First-principles data

compound & system & method & remark & bond length C-H [Å] & bond length C-N [Å] & bond length C-C [Å] & height above the adsorbate-free surface's top heavy atom [Å] \\
\hline
SiO$_2$ (amorphous, dried, strained and exposed Si, free OH: 1.4/nm²) & C atom (bonded to 2 H, N and C) of intact adsorbed BuNH2, adsorption density 0.69 nm⁻² & r2SCAN+rVV10 & one small patch, and a learned potential made the glass; the surface is metastable, as it has a lower form & 1.09 & 1.50 & 1.52 & 0.7 \\